Calculated properties

We ran r²SCAN on orthorhombic Ca2MgSbAs (space group Cmc21) and found that its n (E ∥ a) is 2.907, its refractive index for polarisation parallel to the b-axis is 2.906 and its nc is 2.888.
When triclinic ZnIn2Te2Se2 (space group P1) is calculated with r²SCAN, the n for E ∥ (θ = 46° from z, φ = 108° from x) is 2.768, the n for E ∥ (θ = 78° from z, φ = 7° from x) is 2.779 and the n for E ∥ (θ = 46° from z, φ = −95° from x) is 2.881.